Calculated properties

- surface-hydroxylated m-HfO2(-111) (2.3 OH_t and 2.3 OH_br per nm²), surface O atom (bonded to H and Hf, and to In of the adsorbate; 0.1 Å above the adsorbate-free surface's top heavy atom) beside the adsorbed product of the step O-H* + InMe3 → O-InMe2* + CH4, adsorbate coverage of 0.76 per nm²: r2SCAN ΔSCF on r2SCAN+rVV10 geometries (remark: its lab check passed, but had no case like this; the product may have lower forms) O 1s binding energy (referenced to the vacuum level of the adsorbate-free surface, calibrated to one measured line) 536.60 eV, ΔBE(O 1s) vs. the substrate peak 1.39 eV, initial-state part of BE(O 1s) − BE(substrate O 1s) 0.43 eV, screening component of the substrate-referenced oxygen 1s binding-energy shift 0.96 eV
- α-cristobalite SiO2(101) with 4.9 Q³ silanols/nm², surface O atom (bonded to Si, and to Ga of the adsorbate; 0.4 Å below the adsorbate-free surface's top heavy atom) beside the adsorbed product of the step O-GaEt2* + NH3 → O-GaEt(NH2)* + C2H6 (earlier: GaEt3 binds at O-H and loses Et as C2H6), adsorbate coverage of 0.61 per nm²: PBEsol ΔSCF on r2SCAN+rVV10 geometries (remark: its lab check passed, but had no case like this; the product may have lower forms) O 1s binding energy (referenced to the vacuum level of the adsorbate-free surface, calibrated to one measured line) 536.91 eV, ΔBE(O 1s) vs. the substrate peak -1.04 eV
- bare α-Al2O3(0001), surface O atom (bonded to 3 Al, and to In of the adsorbate; 0.1 Å below the adsorbate-free surface's top heavy atom; one of 3 alike) beside intact adsorbed InCl3, coverage 0.73 per nm²: r2SCAN ΔSCF on r2SCAN+rVV10 geometries (remark: its lab check passed, but had no case like this) O 1s binding energy (referenced to the vacuum level of the adsorbate-free surface, calibrated to one measured line) 536.16 eV, ΔBE(O 1s) vs. the substrate peak 0.82 eV, initial-state part of BE(O 1s) − BE(substrate O 1s) 0.83 eV, screening component of the substrate-referenced oxygen 1s binding-energy shift -0.01 eV
- hydroxylated hexagonal La2O3(0001), with 10.0 OH per nm², surface O atom (bonded to 3 La, and to Zr of the adsorbate; 0.1 Å below the adsorbate-free surface's top heavy atom) beside the adsorbed product of the step O-H* + O-Zr(C5H5)(NMe2)2* → (O)2Zr(C5H5)(NMe2)* + HNMe2 (earlier: ZrCp(NMe2)3 binds at O-H and loses NMe2 as HNMe2), coverage 0.83 per nm²: r2SCAN ΔSCF on r2SCAN+rVV10 geometries (remark: its lab check passed, but had no case like this; one of several forms of this termination; the surface is metastable, as it has a lower form; the product may have lower forms; a little less sure, as it converged slowly) O 1s binding energy (referenced to the vacuum level of the adsorbate-free surface, calibrated to one measured line) 532.65 eV
- H-terminated Ge(100)-(2×1) (one H per dimer atom), O atom (in HO3; bonded to 2 O) of reacted O3 (turned into HO3 (with H from the slab, on Ge)), adsorbate coverage of 0.78 per nm²: r2SCAN ΔSCF on r2SCAN+rVV10 geometries (remark: other products may be lower; less sure, as electrons probably drifted into a level that the hole pulls down) O 1s binding energy (referenced to the vacuum level of the adsorbate-free surface, calibrated to one measured line) 538.64 eV
- hydroxylated rutile SnO2(110) slab, 4.7 terminal OH and 4.7 μ-OH per nm², O atom (in CH3O3S; bonded to S; accepting an H bond from O; one of 2 alike) of the adsorbed product of the step OH* + MeSO3H → O3SMe* + H2O, adsorbate coverage of 0.78 per nm²: HSE06 ΔSCF on r2SCAN+rVV10 geometries (remark: its lab check passed, but had no case like this; the product may have lower forms) O 1s binding energy (referenced to the vacuum level of the adsorbate-free surface, calibrated to one measured line) 537.05 eV, ΔBE(O 1s) vs. the substrate peak 1.01 eV
- adsorbate-free β-Si3N4(0001), O atom (bonded to C, and to Si of the surface; one of 2 alike) of intact adsorbed CO2, adsorbate coverage of 0.67 per nm²: PBEsol ΔSCF on r2SCAN+rVV10 geometries (remark: its lab check passed, but had no case like this; the surface is metastable, as it has a lower form) O 1s binding energy (referenced to the vacuum level of the adsorbate-free surface, calibrated to one measured line) 539.03 eV
- adsorbate-free Co(0001), O atom (bonded to 2 O) of intact adsorbed O3, adsorbate coverage of 1.19 per nm²: RPBE ΔSCF on r2SCAN+rVV10 geometries (remark: at best metastable, as a reacted form is lower) BE(O 1s) relative to the Fermi edge with single-line experimental calibration 532.64 eV
- hydroxyl-terminated beta-Ga2O3 (010) surface carrying 5.8 OH/nm² at terminal sites and 5.8 OH/nm² at bridging sites, O atom (in C2H6GaO; bonded to C and Ga, and to Ga of the surface; accepting an H bond from O) of the adsorbed product of the step O-GaMe2* + N2O → O-GaMe(OMe)* + N2 (earlier: GaMe3 binds at O-H and loses Me as CH4), adsorbate coverage of 0.73 per nm²: HSE06 ΔSCF on r2SCAN+rVV10 geometries (remark: its lab check passed, but had no case like this; the product may have lower forms) O 1s binding energy (referenced to the vacuum level of the adsorbate-free surface, calibrated to one measured line) 537.10 eV, ΔBE(O 1s) vs. the substrate peak 1.34 eV
- hydroxylated wurtzite ZnO(0001) (5.6 bridging OH/nm²), surface O atom (bonded to Zn, and to Sn of the adsorbate; 0.6 Å above the adsorbate-free surface's top heavy atom) beside the adsorbed product of the step O-SnCl3* + H2O → O-SnCl2(OH)* + HCl (earlier: SnCl4 binds at O-H and loses Cl as HCl), adsorbate coverage of 0.92 per nm²: PBEsol ΔSCF on r2SCAN+rVV10 geometries (remark: its lab check passed, but had no case like this; the slab has an unscreened polarization field; the slab's own field lowers the top's lines by roughly 0.2 eV against the substrate's; the product may have lower forms) O 1s binding energy (referenced to the vacuum level of the adsorbate-free surface, calibrated to one measured line) 532.69 eV, ΔBE(O 1s) vs. the substrate peak -0.84 eV
- hydroxylated anatase TiO2 (001) facet with 4.7 singly coordinated OH groups per nm², O atom (in C3H9O3Ti; bonded to C and Ti; one of 2 alike) of the adsorbed product of the step O-H* + Ti(OMe)4 → O-Ti(OMe)3* + MeOH, adsorbate coverage of 0.78 per nm²: HSE06 ΔSCF on r2SCAN+rVV10 geometries (remark: its lab check passed, but had no case like this; the real surface's full reconstruction is left out; the product may have lower forms) O 1s binding energy (referenced to the vacuum level of the adsorbate-free surface, calibrated to one measured line) 537.06 eV, ΔBE(O 1s) vs. the substrate peak 1.30 eV
- Ir(111) with a quarter monolayer of O adsorbed at fcc hollows in a (2×2) pattern, O atom (in C3CoNO4; bonded to C; O-C 1.17 Å) of reacted Co(CO)3(NO) (split into C2CoNO3 (on Ir) and CO (on Ir and O)), adsorbate coverage of 0.98 per nm²: RPBE ΔSCF on r2SCAN+rVV10 geometries (remark: its lab check passed, but had no case like this; other products may be lower) BE(O 1s) relative to the Fermi edge with single-line experimental calibration 531.01 eV
- CH3/Si(111) (1 ML, atop), O atom (in HO2Ru; bonded to Ru) of reacted RuO4 (split into HORu (with H from the slab, on C) and 3 × O (on Si)), adsorbate coverage of 0.87 per nm²: r2SCAN ΔSCF on r2SCAN+rVV10 geometries (remark: its lab check passed, but had no case like this; other products may be lower; less sure, as electrons probably drifted into a level that the hole pulls down) O 1s binding energy (referenced to the vacuum level of the adsorbate-free surface, calibrated to one measured line) 533.67 eV
- hydroxylated monoclinic ZrO2(-111), with 4.5 bridging OH per nm², surface O atom (bonded to H and Zr; accepting an H bond from O; 0.4 Å above the adsorbate-free surface's top heavy atom) beside reacted dicobalt hexacarbonyl tert-butylacetylene (rearranged), coverage 0.75 per nm²: PBEsol ΔSCF on r2SCAN+rVV10 geometries (remark: its lab check passed, but had no case like this; other products may be lower) O 1s binding energy (referenced to the vacuum level of the adsorbate-free surface, calibrated to one measured line) 535.29 eV, ΔBE(O 1s) vs. the substrate peak 0.46 eV
- hydroxylated (111)-oriented slab of bixbyite Y2O3 with 3.1 bridged OH groups per nm², surface O atom (bonded to 3 Y, and to Al of the adsorbate; 0.3 Å below the adsorbate-free surface's top heavy atom) beside the adsorbed product of the step O-H* + AlMe3 → O-AlMe2* + CH4, adsorbate coverage of 0.52 per nm²: HSE06 ΔSCF on r2SCAN+rVV10 geometries (remark: its lab check passed, but had no case like this; the product may have lower forms) O 1s binding energy (referenced to the vacuum level of the adsorbate-free surface, calibrated to one measured line) 533.60 eV, ΔBE(O 1s) vs. the substrate peak 0.79 eV
- adsorbate-free Pt(111), O atom (in Cl3MoO; bonded to Mo) of the adsorbed product of the step MoOCl4 → MoOCl3* + Cl*, adsorbate coverage of 0.94 per nm²: PBEsol ΔSCF on r2SCAN+rVV10 geometries (remark: its lab check passed, but had no case like this; the program warned about the relaxation's electronic state; the product may have lower forms) BE(O 1s) relative to the Fermi edge with single-line experimental calibration 530.33 eV